rutile ZnF₂ | RPBE//rev-vdW-DF2 (remark: not checked against measurements) | enthalpy of formation at 298 K from solid Zn and F₂ gas at 1 bar (harmonic approximation) -2.183 eV/atom
alpha-quartz SiO2 (P3221) | optB88-vdW//rev-vdW-DF2 (remark: not checked against measurements) | enthalpy of formation at 298 K from solid Si and O₂ gas at 1 bar (harmonic approximation) -2.930 eV/atom
hP12-WB₂ (P6₃/mmc, no. 194) | RPBE//rev-vdW-DF2 (remark: not checked against measurements) | harmonic formation enthalpy at 298 K -0.335 eV/atom
VCl3 (R-3) | optB88-vdW//rev-vdW-DF2 (remark: not checked against measurements; has imaginary modes; open d shells are described poorly without a U) | enthalpy of formation at 298 K from solid V and Cl₂ gas at 1 bar (harmonic approximation) -1.497 eV/atom
Hf₂Al (I4/mcm, no. 140) | rev-vdW-DF2 | harmonic formation enthalpy at 298 K -0.255 eV/atom
CrB-type NbB | optB88-vdW//rev-vdW-DF2 (remark: not checked against measurements) | harmonic formation enthalpy at 298 K -0.756 eV/atom
sigma-Nb₂Al | rev-vdW-DF2 | harmonic formation enthalpy at 298 K -0.281 eV/atom
PdF2 (Pbca) | rev-vdW-DF2 (remark: not checked against measurements; counts from a falsely ferromagnetic state of an element; open d shells are described poorly without a U) | enthalpy of formation at 298 K from solid Pd and F₂ gas at 1 bar (harmonic approximation) -1.143 eV/atom
Ti₇Br₁₆ (Pnnm, no. 58) | optB88-vdW//rev-vdW-DF2 (remark: not checked against measurements; has imaginary modes; open d shells are described poorly without a U) | enthalpy of formation at 298 K from solid Ti and Br₂ gas at 1 bar (harmonic approximation) -1.482 eV/atom
A15 Mo₃Si | rev-vdW-DF2 | harmonic formation enthalpy at 298 K -0.301 eV/atom
IrI₃ (Fddd, no. 70) | rev-vdW-DF2 (remark: not checked against measurements) | enthalpy of formation at 298 K from solid Ir and I2 gas at 1 bar (harmonic approximation) -0.401 eV/atom
Zr₃P (P4₂/n, no. 86) | rev-vdW-DF2 (remark: not checked against measurements) | Δ_fH at T = 298 K, harmonic, referenced to Zr(s) + black P -0.904 eV/atom
beta′-MoO₃ | optB88-vdW//rev-vdW-DF2 (remark: not checked against measurements) | enthalpy of formation at 298 K from solid Mo and O₂ gas at 1 bar (harmonic approximation) -2.124 eV/atom
Ni4N (Pm-3m) | optB88-vdW//rev-vdW-DF2 (remark: not checked against measurements) | enthalpy of formation at 298 K from solid Ni and N₂ gas at 1 bar (harmonic approximation) 0.054 eV/atom
MoOCl₄ (P1̄, no. 2) | RPBE//rev-vdW-DF2 (remark: not checked against measurements; has imaginary modes) | harmonic-phonon ΔH_f at 298 K relative to Mo(s), O₂(g) at 1 bar and Cl₂(g) at 1 bar -0.998 eV/atom
delta-WC | RPBE//rev-vdW-DF2 (remark: not checked against measurements) | harmonic formation enthalpy at 298 K -0.145 eV/atom